Computed values

interstitial N in the subsurface of Sc-terminated ScSi(010), axes c < a < b, the most weakly bound atom of an adsorbed layer of 5.2 N atoms/nm² (3 per cell), with the others left on the surface, most stable site 2.15 to 4.3 Å deep / r2SCAN+rVV10 on rescaled rev-vdW-DF2 geometries (remark: the same calculation in rev-vdW-DF2 missed its lab check on pure metals) / ΔE relative to on-surface N -0.16 eV
N absorbed interstitially just under the (10-10) surface of Ru, the most weakly bound atom of an adsorbed layer of 4.3 N atoms/nm² (3 per cell), with the others left on the surface, most stable site 2.15 to 4.3 Å deep / r2SCAN+rVV10 on rescaled rev-vdW-DF2 geometries (remark: the same calculation in rev-vdW-DF2 missed its lab check on pure metals) / ΔE relative to on-surface N 2.49 eV